{"compound": "Ba₂O₆SnV", "space_group": "P4/mmm, no. 123", "method": "rSCAN", "total magnetic moment per atom [μB/atom]": 0.10}
{"compound": "cubic spinel cadmium chromite", "method": "rSCAN", "total magnetic moment per atom [μB/atom]": 0.86}
{"compound": "diiron silicide", "space_group": "P6₃/mmc, no. 194", "method": "DFT (PBEsol)", "total magnetic moment per atom [μB/atom]": 1.03}
{"compound": "rubidium tetrachloroferrate(III)", "space_group": "P4/mmm, no. 123", "method": "DFT (LDA)", "total magnetic moment per atom [μB/atom]": 0.00}
{"compound": "FeMnO₆Sr₂", "space_group": "P4/mmm, no. 123", "method": "DFT (LDA)", "total magnetic moment per atom [μB/atom]": 0.63}
{"compound": "MnFePtPd", "space_group": "Cmmm", "method": "DFT (PBEsol)", "remark": "doubtful", "total magnetic moment per atom [μB/atom]": 1.81}
{"compound": "FeMnPd₆", "space_group": "P4/mmm, no. 123", "system": "-0.75% biaxial strain in the (001) plane", "method": "RPBE", "total magnetic moment per atom [μB/atom]": 1.09}
{"compound": "silver chromium disulfide", "space_group": "R3m, no. 160", "system": "+1% uniaxial strain along [0001]", "method": "DFT (PBE)", "total magnetic moment per atom [μB/atom]": 0.75}